First-principles data

When the band of the O-H stretch of OH bonded to Si (2 modes per cell) at the reacting site before the step O-H* + Si2Cl6 → O-Si(SiCl3)Cl2* + HCl (SiCl3 = trichlorosilyl) on amorphous SiO2 with 4.1 OH per nm² (1.5 nm² cell) is calculated with DFT (PBEsol) (remark: not checked against measurements; one small patch, and a learned potential made the glass), the infrared intensity (per cell, field normal to the surface) is 67 km/mol.